DFT results

Calculations on p-type carriers in BaZn(CO3)2 (R-3, No. 148) with HSE06 + SOC (remark: The holes are so heavy that they may hop rather than move in bands, which the calculation assumes) yield a thermopower at 900 K for a doping level of 1e+18 cm⁻³ of 906 μV/K, a thermopower at 900 K for a doping level of 1e+19 cm⁻³ of 708 μV/K, a thermopower at 900 K for a doping level of 1e+20 cm⁻³ of 509 μV/K and a thermopower at 900 K for a doping level of 1e+21 cm⁻³ of 310 μV/K.
Calculations on ZnTiNb2O8 (P2) with DFT (r2SCAN) yield a specific heat c_v at 298 K of 0.529 J/(g K).
With r2SCAN+rVV10, we obtain for SrCaZnSbAs (Cmc21) a shortest Zn–As bond length of 2.63 angstrom, a shortest Zn–Sb bond length of 2.68 angstrom, a shortest Ca–As bond length of 2.97 angstrom and a shortest Sr–As bond length of 3.23 angstrom.
With r2SCAN and r2SCAN+rVV10, we obtain for K2PtSe2 (Immm) a highest polar LO phonon frequency of 233 cm⁻¹.
Calculations on Nb2C (Pnma, No. 62) (T/K = 600) with DFT (r2SCAN) (remark: metallic, and in good metals electrons carry most of the heat; by r2SCAN, their part is 20 W/(m K) at 300 K; the lattice part leaves out scattering by electrons, so may be too high) yield a κ_ph ∥ a of 25 W/m-K, a lattice thermal conductivity κ_l in the b direction of 75 W/m-K and a κ_lat (c axis) of 24 W/m-K.
Calculations on HfMo2O8 (P-3m1, No. 164) with r2SCAN+rVV10 yield a distance to the convex hull of 27 meV atom⁻¹, an E_coh per atom of 6.32 eV/atom, a density of 4.91 g/cc and a SOC-corrected formation energy of -2.552 eV/atom.
With DFT (r2SCAN), we obtain for Ga2O(PO4) (P-1, No. 2) (T/K = 300) a cutoff frequency for 50% of the phonon heat transport of 79 cm⁻¹ and a cutoff frequency for 90% of the phonon heat transport of 323 cm⁻¹.
With DFT (r2SCAN), we obtain for Ca4SiN4 (P2_1/c, No. 14) a maximum phonon wavenumber of 808 cm⁻¹, a frequency of the highest longitudinal optical (LO) mode at the Γ point of 808 cm⁻¹, a centroid of the phonon DOS of 359 cm⁻¹, a Debye temperature from the mean phonon frequency of 688 K, a max. phononic bandgap width of 34 cm⁻¹ and a ZPE of 66.7 meV atom⁻¹.